Computed values

Ga2C (P6_3/mmc); r2SCAN+SOC; D(E) averaged from about 0.2 eV below to about 0.2 eV above EF 0.062 states/eV per atom
AuSn2 (Pnnm), +4.5% equibiaxial strain in (010), other strain components zero; HSE (remark: without LO-TO splitting); highest-frequency Γ mode without LO–TO splitting 136 cm-1
Ba2Y2Ag2S2Te3Se (Cm); PET-OMAD-S (machine-learned potential); G_VRH 27.18 GPa; VRH-averaged elastic modulus E 68.14 GPa; maximum zone-centre vibrational frequency of the computational cell 248.7 cm-1; alloy formation enthalpy from the Cmcm parent compounds BaYAgSSe2 and BaYAgSTe2 3.268 meV per atom; isotropic Poisson ratio (VRH) 0.253; polycrystalline longitudinal elastic wave velocity vl 3.686 km/s
BeCdSn2SbAs3 (Cm), biaxial ε∥ = -2.4%, (001) plane; r²SCAN; maximum first-shell bond length around antimony 2.433 Å; εzz (z normal to the (001) plane) 2.479 %
CuZrSn (P63mc); SCAN; calculated bandgap energy 0.00 eV
NbMoSi4 (C2/m); r²SCAN; V/N 14.0 A^3/atom
Sr3Ga2O6 (I4/mmm); DFT-LDA; ΔEf -2.81 eV atom⁻¹
FeCoNi2 (P4/mmm); AM05; D(E) averaged from about 0.4 eV below to about 0.4 eV above EF 0.876 states/eV per atom; spin polarization near the Fermi level -44.55 %; maximum local spin moment 2.724 μB
Zr2ZnN (Cmcm); r²SCAN; V/N 15.6 A^3/atom
ScCoH6 (R-3m); GAM; V/N 6.7 A^3/atom
Cu3PSSe3 (Cm); DFT-LDA; ΔEf -0.20 eV atom⁻¹
RhPt (I4_1/amd); HSE; D(E) averaged from about 0.2 eV below to about 0.2 eV above EF 1.108 states/eV per atom; mean Fermi velocity ⟨vF⟩ 4.616 10⁵ m/s
NbVAu2Al2 (C2/m); r²SCAN; V/N 16.2 A^3/atom
ScTiAg4Al2 (P4/mmm); PET-OMat-S (machine-learned potential); frequency of the lowest Γ-point optical mode (negative values denote imaginary frequencies) 37.08 cm-1
ordered Ga0.75Al0.25Sb (P3m1); GGA-PBEsol; frequency of the lowest Γ-point optical mode (negative values denote imaginary frequencies) 34.94 cm-1; Tr(κL)/3 at 300 K 23.91 W/(m K); κ_lat ⊥ c at 300 K 25.09 W/(m K); lattice thermal conductivity in the c direction at 300 K 21.56 W/(m K); average lattice thermal conductivity of the isotopically pure crystal at 300 K 24.37 W/(m K)
ordered Hf0.25Zr0.75C (Pm-3m); GGA-PBEsol; V/N 12.6 A^3/atom